Calculated properties

| Compound | Symmetry | System | Method | Remark | Result |
|---|---|---|---|---|---|
| Al2CaO4 | P2_1 | - | r2SCAN meta-GGA | - | largest component of the Pockels tensor 1.31 pm/V; maximum electro-optic figure of merit n³r 6.03 pm/V; largest electro-optic n³r normalised to the permittivity along the field 0.60 pm/V |
| BaGa2Se4 | I422 | - | r²SCAN and r²SCAN+rVV10 | - | ion-clamped dielectric constant 5.56; ionic permittivity 4.03; refractive index 2.36; Δn 0.269; reflectivity below the band gap 0.164; electronic dipole polarizability 28.7 Å³ per formula unit |
| LiDySe2 | R-3m | - | r2SCAN meta-GGA | - | ω_LO,max 314 1/cm |
| Pd2CaF6 | C2/c | - | r²SCAN + SOC | The undoped crystal's own electrons and holes change the coefficient by 10 μV/K or more up to 10¹⁹ per cm³ at 900 K, and the second set's often at heavier doping and lower temperature too. Those values hang on the gap, and on giving electrons and holes the same relaxation time. r2SCAN usually makes a gap too narrow. HSE06 gives these bands a gap of 2.71 eV | thermoelectric power of the undoped crystal at 600 K with density-of-states scattering 431 μV K⁻¹; thermoelectric power of the undoped crystal at 900 K with density-of-states scattering 315 μV K⁻¹ |
| cubic BAs | - | - | r2SCAN meta-GGA | - | Frohlich parameter (hole) 0.0044; Fröhlich coupling constant α_e 0.0044 |
| stillwellite-type SrBAsO5 | - | hole carriers | HSE06 + SOC | - | absolute Seebeck coefficient S(T = 900 K) at doping level N = 1e+18 cm⁻³ 744 μV K⁻¹; absolute Seebeck coefficient S(T = 900 K) at doping level N = 1e+19 cm⁻³ 545 μV K⁻¹; absolute Seebeck coefficient S(T = 900 K) at doping level N = 1e+20 cm⁻³ 346 μV K⁻¹; absolute Seebeck coefficient S(T = 900 K) at doping level N = 1e+21 cm⁻³ 137 μV K⁻¹ |
| HfLi2O3 | C2/c | - | r2SCAN meta-GGA | - | Li–O nearest-neighbor distance 2.03 Å; Hf–O nearest-neighbor distance 2.06 Å |
| Y2O6S | C2/c | - | r2SCAN meta-GGA | - | ω_LO,max 1240 1/cm |